Computed values

Hf2S in P63/mmc by r2SCAN => average C_abs/V of a small sphere in water (λ = 700–1350 nm) 5.8 μm² per μm³, average C_abs/V of a small sphere in water (λ = 400–700 nm) 17.7 μm² per μm³
ZrPtSn in F-43m by r2SCAN => net magnetization 0.00 μ_B/atom